Simulation summary

According to RPBE on rescaled r2SCAN geometries, S migration by the interstitial mechanism in TiSi2 (Fddd) (at rest S takes a site of Si and pushes that atom out) (remark: not checked against measurements) has a migration energy for three-dimensional diffusion excluding zero-point energy of 1.10 eV and an activation energy for three-dimensional migration including r2SCAN zero-point energy of 1.09 eV.
According to r2SCAN+rVV10 on rescaled r2SCAN geometries, diffusion of interstitial Ar in Rh (metallic rhodium) (Fm-3m, #225) (remark: not checked against measurements; the small cell strains the interstitial, raising its energy; the small cell strains the saddle, raising its energy) has a migration energy for three-dimensional diffusion excluding zero-point energy of 0.65 eV and an activation energy for three-dimensional migration including r2SCAN zero-point energy of 0.63 eV.
According to RPBE on rescaled r2SCAN geometries, Br migration by the interstitial mechanism in Ru (P63/mmc) (remark: not checked against measurements; the small cell strains the interstitial, raising its energy; the small cell strains the saddle, raising its energy) has a migration energy for three-dimensional diffusion excluding zero-point energy of 0.91 eV and an activation energy for three-dimensional migration including r2SCAN zero-point energy of 0.88 eV.
At the r2SCAN meta-GGA level, F migration by the interstitial mechanism in Ni2Si (Pnma) (remark: not checked against measurements) shows a migration energy for three-dimensional diffusion excluding zero-point energy of 0.75 eV and a zero-point-corrected energy barrier to three-dimensional migration of 0.72 eV.
At the PBEsol on rescaled r2SCAN geometries level, diffusion of interstitial O in TiAl3 (titanium trialuminide) (I4/mmm, #139) (remark: not checked against measurements) shows a migration energy for three-dimensional diffusion excluding zero-point energy of 0.50 eV and an activation energy for three-dimensional migration including r2SCAN zero-point energy of 0.50 eV.
According to r2SCAN+rVV10 on rescaled r2SCAN geometries, diffusion of interstitial H in RuTi (Pm-3m, #221) (remark: not checked against measurements) has a migration energy for three-dimensional diffusion excluding zero-point energy of 0.36 eV and an activation energy for three-dimensional migration including r2SCAN zero-point energy of 0.34 eV.
At the PBEsol on rescaled r2SCAN geometries level, F migration by the interstitial mechanism in Mo3Al (Pm-3n) (remark: not checked against measurements) shows a migration energy for three-dimensional diffusion excluding zero-point energy of 0.25 eV and an activation energy for three-dimensional migration including r2SCAN zero-point energy of 0.22 eV.
According to r2SCAN meta-GGA, diffusion of interstitial H in V2N (divanadium nitride) (P-31m, #162) (remark: not checked against measurements; reaching this path from the most stable site may cost more) has a migration energy for three-dimensional diffusion excluding zero-point energy of 1.28 eV and a zero-point-corrected energy barrier to three-dimensional migration of 1.34 eV.
At the r2SCAN on rescaled RPBE geometries level, diffusion of interstitial N in Ni (nickel) (Fm-3m, #225) (ferromagnetic phase) (remark: the same calculation in RPBE missed its lab check on diffusivities; this functional tends to overestimate metals' moments) shows a migration energy for three-dimensional diffusion excluding zero-point energy of 1.32 eV and a 3D diffusion barrier with RPBE zero-point correction of 1.30 eV.
According to r2SCAN meta-GGA, H migration by the interstitial mechanism in Pt (Fm-3m) (remark: this method missed its lab check on activation energies; run without spin, though r2SCAN would give the crystal moments) has a migration energy for three-dimensional diffusion excluding zero-point energy of 0.11 eV and a zero-point-corrected energy barrier to three-dimensional migration of 0.09 eV.
According to PBEsol on rescaled r2SCAN geometries, C migration by the interstitial mechanism in RhAl (Pm-3m) (remark: not checked against measurements) has a migration energy for three-dimensional diffusion excluding zero-point energy of 0.43 eV and an activation energy for three-dimensional migration including r2SCAN zero-point energy of 0.39 eV.
According to r2SCAN meta-GGA, diffusion of interstitial H in VN (vanadium mononitride) (P-6m2, #187) (remark: not checked against measurements) has a migration energy for three-dimensional diffusion excluding zero-point energy of 1.81 eV and a zero-point-corrected energy barrier to three-dimensional migration of 1.83 eV.
At the r2SCAN+rVV10 on rescaled r2SCAN geometries level, H migration by the interstitial mechanism in Re (P63/mmc) (remark: the same calculation in r2SCAN missed its lab check on activation energies) shows a migration energy for three-dimensional diffusion excluding zero-point energy of 0.74 eV and an activation energy for three-dimensional migration including r2SCAN zero-point energy of 0.81 eV.
At the RPBE on rescaled r2SCAN geometries level, C migration by the interstitial mechanism in ZrN (Fm-3m) (at rest C takes a site of N and pushes that atom out) (remark: not checked against measurements) shows a migration energy for three-dimensional diffusion excluding zero-point energy of 2.07 eV and an activation energy for three-dimensional migration including r2SCAN zero-point energy of 2.05 eV.
At the PBEsol on rescaled r2SCAN geometries level, diffusion of interstitial F in Ni3Si (trinickel silicide) (Pm-3m, #221) (remark: not checked against measurements) shows a migration energy for three-dimensional diffusion excluding zero-point energy of 0.94 eV and an activation energy for three-dimensional migration including r2SCAN zero-point energy of 0.91 eV.
At the PBEsol on rescaled r2SCAN geometries level, H migration by the interstitial mechanism in Os (P63/mmc) (remark: the same calculation in r2SCAN missed its lab check on activation energies) shows a migration energy for three-dimensional diffusion excluding zero-point energy of 0.79 eV and an activation energy for three-dimensional migration including r2SCAN zero-point energy of 0.86 eV.